{"formula": "ZnAuMg2Ba", "sg": "I4mm", "case": "(100) slab, 6.7-Å-thick slab", "xc": "PBEsol", "remark": "doubtful", "electronic DOS in a window of about ±0.2 eV centered on the Fermi energy [states/eV per atom]": 0.691}
{"formula": "NiCr4", "sg": "Fmmm", "case": "(001) slab, 9.9-Å-thick slab", "xc": "PBEsol", "electronic DOS in a window of about ±0.2 eV centered on the Fermi energy [states/eV per atom]": 1.168}
{"formula": "Ti5Se4", "sg": "I4/m", "case": "(001) surface, 6.9 Å film", "xc": "HSEsol", "electronic DOS in a window of about ±0.2 eV centered on the Fermi energy [states/eV per atom]": 0.661}
{"formula": "GaRu4Sc5", "sg": "P4/mmm", "xc": "r2SCAN", "electronic DOS in a window of about ±0.2 eV centered on the Fermi energy [states/eV per atom]": 0.591}
{"formula": "Nb", "case": "(001) surface slab, thickness ≈ 14 Å, Mo substituted for the outermost Nb", "xc": "HSE06", "electronic DOS in a window of about ±0.2 eV centered on the Fermi energy [states/eV per atom]": 0.588}
{"formula": "InCo4S8", "sg": "F-43m", "case": "(001) slab, 9.6-Å-thick slab", "xc": "PBEsol", "electronic DOS in a window of about ±0.2 eV centered on the Fermi energy [states/eV per atom]": 0.527}
{"formula": "Sc2RuSn", "sg": "P4/mmm", "case": "(110) surface, 9.1 Å film", "xc": "PBEsol", "remark": "doubtful", "electronic DOS in a window of about ±0.2 eV centered on the Fermi energy [states/eV per atom]": 0.840}
{"formula": "W2Ti", "sg": "I4/mmm", "case": "(001) slab, 4.7-Å-thick slab", "xc": "r2SCAN", "electronic DOS in a window of about ±0.2 eV centered on the Fermi energy [states/eV per atom]": 0.931}
{"formula": "Cu2PrGe2", "sg": "I4/mmm", "xc": "PBEsol+SOC", "electronic DOS in a window of about ±0.2 eV centered on the Fermi energy [states/eV per atom]": 1.938, "largest single-site spin moment (m_max) [μ_B]": 1.865, "maximum on-site orbital magnetic moment (absolute value) [μ_B]": 1.636, "expt.": "ordered moment = 2.53 μB (for Pr)"}
{"formula": "Co7Mn3", "sg": "P4/mmm", "case": "(101) slab, 4.8-Å-thick slab", "xc": "HSE06", "remark": "not the ground state; doubtful", "electronic DOS in a window of about ±0.2 eV centered on the Fermi energy [states/eV per atom]": 0.238, "near-EF spin polarization [%]": 4.75}
{"formula": "Cu4Pt3", "sg": "R3m", "xc": "r2SCAN+D3(BJ)", "electronic DOS in a window of about ±0.2 eV centered on the Fermi energy [states/eV per atom]": 0.459}
{"formula": "Ga2MoTi3", "sg": "P4/mmm", "case": "(110) slab, 9.0-Å-thick slab", "xc": "HSEsol", "electronic DOS in a window of about ±0.2 eV centered on the Fermi energy [states/eV per atom]": 0.601}
{"formula": "Mo2WTa2S10", "sg": "Cm", "case": "isolated sheet, thickness of 2 layers", "xc": "r2SCAN", "electronic DOS in a window of about ±0.2 eV centered on the Fermi energy [states/eV per atom]": 0.321}
{"formula": "AlAg2Te3", "sg": "Cc", "case": "(010) slab, 6.6-Å-thick slab", "xc": "r2SCAN", "electronic DOS in a window of about ±0.2 eV centered on the Fermi energy [states/eV per atom]": 0.769}
{"formula": "Ti5Ni6Al", "sg": "Immm", "case": "(001) surface, 17.9 Å film", "xc": "vdW-DF2", "electronic DOS in a window of about ±0.2 eV centered on the Fermi energy [states/eV per atom]": 1.199}
{"formula": "2H-TaS2", "case": "isolated sheet, thickness of 3 layers", "xc": "rev-vdW-DF2", "remark": "doubtful: the average over energy may be far from the value at the Fermi level itself, and can even change the other way", "electronic DOS in a window of about ±0.2 eV centered on the Fermi energy [states/eV per atom]": 0.791}
{"formula": "MnFeB2", "sg": "Amm2", "xc": "r2SCAN", "electronic DOS in a window of about ±0.2 eV centered on the Fermi energy [states/eV per atom]": 0.354, "average Fermi velocity [10⁵ m/s]": 4.354, "near-EF spin polarization [%]": -17.86, "largest single-site spin moment (m_max) [μ_B]": 2.563}
{"formula": "Ti2TaSi3", "sg": "P2/m", "case": "(100) slab, 5.6-Å-thick slab", "xc": "PBEsol", "electronic DOS in a window of about ±0.2 eV centered on the Fermi energy [states/eV per atom]": 0.840}
{"formula": "Fe2Sc3Mg", "sg": "P4/mmm", "xc": "r2SCAN", "electronic DOS in a window of about ±0.2 eV centered on the Fermi energy [states/eV per atom]": 0.759}
{"formula": "Ga2Zn3Ag2", "sg": "C2/m", "xc": "r2SCAN+SOC", "electronic DOS in a window of about ±0.2 eV centered on the Fermi energy [states/eV per atom]": 0.276}
{"formula": "LaSc2Al3", "case": "(110) film, about 12 Å thick (on the ordered crystal's own axes), with Zn for the outermost Al", "xc": "r2SCAN", "electronic DOS in a window of about ±0.2 eV centered on the Fermi energy [states/eV per atom]": 0.699}
{"formula": "La2CaTe3", "sg": "P-3m1", "xc": "PBEsol", "electronic DOS in a window of about ±0.2 eV centered on the Fermi energy [states/eV per atom]": 0.492, "modulus of rigidity (Hill average) [GPa]": 24.82, "aggregate Young's modulus Y (VRH) [GPa]": 64.22, "elastic constant C11 [GPa]": 82.70, "elastic constant C12 [GPa]": 28.35, "elastic constant C13 [GPa]": 43.64}
{"formula": "Co2Ag2Cu", "sg": "R3m", "xc": "PBEsol", "electronic DOS in a window of about ±0.2 eV centered on the Fermi energy [states/eV per atom]": 0.977, "near-EF spin polarization [%]": -68.60, "modulus of rigidity (Hill average) [GPa]": 58.51, "aggregate Young's modulus Y (VRH) [GPa]": 156.4, "elastic constant C11 [GPa]": 274.6, "elastic constant C12 [GPa]": 134.7}
{"formula": "CdSn3Se4", "sg": "P4/mmm", "case": "(110) surface, 14.7 Å film", "xc": "r2SCAN", "electronic DOS in a window of about ±0.2 eV centered on the Fermi energy [states/eV per atom]": 0.045}